| Crystal | System | Method | Remark | C_Q (e²qQ/h) of ⁶⁷Zn [MHz] |
|---|---|---|---|---|
| InGaZnO₄ in a low-density amorphous state at 5.53 g/cm³ | Zn atom (bonded to 4 O at 1.88 to 2.16 Å), defect-free, melt-quenched sample 1 | r2SCAN with semicore states | such values missed their lab check; a learned potential made the glass; the sign means little, as η is near 1 | -27.6 |